[HSE06 on r2SCAN geometries] SiC [P63mc], N on Si's site at the Si core of the basal 30° Shockley partial, 4H polytype, Burgers vector 1/3⟨1-100⟩, line along ⟨11-20⟩, glide plane (0001), core structure: glide set, with its core atoms paired along the line, one defect per 12.3 Å of line (remark: the same calculation in r2SCAN missed its lab check in Si): binding energy to the dislocation (positive if they attract, Fermi level 0.72 eV above the valence band) = 2.88 eV, binding energy to the dislocation (positive if they attract, Fermi level 2.96 eV above the valence band) = 3.40 eV